* CaGaSbS (R3m, rhombohedral): HSE ΔHf -1.03 eV atom⁻¹
* Ag4Ni5 (I4/mmm, tetragonal): GGA-PBEsol ΔHf 0.11 eV atom⁻¹
* Ti3C2O (C2/m, monoclinic): r2SCAN+D3(BJ)-ATM ΔHf -1.73 eV atom⁻¹
* CoNi4Au3 (Cmmm, orthorhombic): r2SCAN+rVV10 (remark: doubtful: it includes the strain energy of another functional's geometry) ΔHf 0.13 eV atom⁻¹
* PtNi3 (I4/mmm, tetragonal): GGA-PBEsol ΔHf -0.07 eV atom⁻¹
* Cd4Se3Te, 2D form: HSE (remark: doubtful: it includes the strain energy of another functional's geometry) ΔHf -0.45 eV atom⁻¹
* PtSe2 (R-3m, rhombohedral): rev-vdW-DF2 ΔHf -0.35 eV atom⁻¹
* Ag4Au5Zn (P2/m, monoclinic): r²SCAN ΔHf -0.11 eV atom⁻¹